When a vacant O site with 2 N occupying 2 adjacent O sites, near the amorphous HfO2/amorphous SiO2 interface (0.3 Å into the amorphous HfO2 from interface 1) is calculated with r²SCAN (remark: one site in one model; a metastable level in HSE06; involves a charge at which two N have bonded as N2 or its anion; a nearby site is lower; a lower state of another sort isn't counted; includes a wider rearrangement of the stack; its depth differs with its charge; the same calculation in HSE06 missed its lab check), the thermodynamic transition level ε(+3/+2) relative to the valence band maximum of amorphous HfO2 is 0.62 eV.

When missing O atom with 2 H atoms added, near the boundary of amorphous HfO2 on amorphous Al2O3 (0.1 Å into the amorphous Al2O3 from interface 1) is calculated with TASK (remark: one site in one model; the passivant doesn't stay bonded at the defect; the defect moves or rebonds away from this site; a nearby site is lower; a lower state of another sort isn't counted; its depth differs with its charge; the same calculation in HSE06 missed its lab check), the thermodynamic transition level ε(+4/+2) relative to the valence band maximum of amorphous HfO2 is 2.75 eV.

We ran HSE06 on N_O near the a-HfO2/a-InGaZn4O7 interface (6.5 Å into the amorphous InGaZn4O7 from interface 2, at a site bonded to 1 Ga + 1 In + 2 Zn) (remark: one site in one model; a metastable level; the glass itself may hold the carrier; includes a wider rearrangement of the stack; not converged with the cell's size; this method missed its lab check) and found that its thermodynamic transition level ε(+1/0) relative to the valence band maximum of amorphous HfO2 is 1.70 eV and its EC − Et (+1/0, a-HfO2) is 3.86 eV.